{"formula": "HfZrS4", "sg": "P21/c", "case": "(010) surface, 12.5 Å film", "xc": "PBE", "EA [eV]": 5.44}